Computed values

Compound	Space group	Case	Method	¹³C isotropic hyperfine parameter a_iso [MHz]	Dipolar ¹³C hyperfine coupling constant T (A∥ = a_iso + 2T) [MHz]	net unpaired spin inside the atomic Voronoi polyhedron [electrons]	s contribution to the site's PAW-sphere spin magnetisation [electrons]	Atomic p spin population ρ_p (PAW sphere) [electrons]
C (carbon)	Fd-3m	complex formed by a substitutional O dopant and a substitutional Mg dopant, charge -1, spin 1/2, about Cs symmetry, nucleus: C with 4 C at 1.53 to 1.55 Å, 2.34 Å from the atom with the most spin	HSE06	26.7	3.06	0.025	0.004	0.013
4H-silicon carbide	-	complex formed by Si on the C site and a Ga substitutional on Si, 4H polytype, charge 0, spin 1/2, on the hexagonal site of Si and the quasi-cubic site of C, about Cs symmetry, nucleus: C with 4 Si at 1.87 to 1.90 Å, 3.11 Å from the atom with the most spin, mean of 2 alike	HSE06	10.2	5.12	0.046	0.003	0.027